Computed values

Calculations on CuZn2GaTe4 in I-42m with r²SCAN with spin–orbit coupling (remark: The undoped crystal's own electrons and holes change the coefficient by 10 μV/K or more up to 10¹⁸ per cm³ at 900 K, and the second set's often at heavier doping and lower temperature too. Those values hang on the gap, and on giving electrons and holes the same relaxation time. r2SCAN usually makes a gap too narrow. HSE06 gives these bands a gap of 1.54 eV) yield a thermoelectric power of the undoped crystal at 600 K with density-of-states scattering of -460 μV/K and a thermoelectric power of the undoped crystal at 900 K with density-of-states scattering of -265 μV/K.
Calculations on CuScTe2 in C2/m, No. 12 with HSE06 with spin–orbit coupling yield a thermoelectric power of the undoped crystal at 300 K with density-of-states scattering of 763 μV/K, a thermoelectric power of the undoped crystal at 600 K with density-of-states scattering of 394 μV/K and a thermoelectric power of the undoped crystal at 900 K with density-of-states scattering of 279 μV/K.
Calculations on CoSc7Cl12 in R-3 with HSE06 with spin–orbit coupling (remark: The electrons are so heavy that they may hop rather than move in bands, which the calculation assumes) yield a thermoelectric power of the undoped crystal at 600 K with density-of-states scattering of 540 μV/K and a thermoelectric power of the undoped crystal at 900 K with density-of-states scattering of 387 μV/K.
With r²SCAN with spin–orbit coupling, we obtain for BaAg2GeSeS3 in P1, No. 1 (remark: The undoped crystal's own electrons and holes change the coefficient by 10 μV/K or more up to 10¹⁸ per cm³ at 900 K, and the second set's often at heavier doping and lower temperature too. Those values hang on the gap, and on giving electrons and holes the same relaxation time. r2SCAN usually makes a gap too narrow. HSE06 gives these bands a gap of 1.46 eV) a thermoelectric power of the undoped crystal at 600 K with density-of-states scattering of -39 μV/K and a thermoelectric power of the undoped crystal at 900 K with density-of-states scattering of 29 μV/K.